{"formula": "antiperovskite Mn3SnN", "sg": "Pm-3m", "xc": "r²SCAN", "net magnetization μ₀M with unconstrained spin directions [T]": 0.00, "ΔE = E(FM) − E(lowest order, noncollinear included) [meV per magnetic atom]": 210}
{"formula": "BaMnGa", "sg": "P4/nmm", "xc": "LDA", "net magnetization μ₀M with unconstrained spin directions [T]": 0.00, "ΔE = E(FM) − E(lowest order, noncollinear included) [meV per magnetic atom]": 33}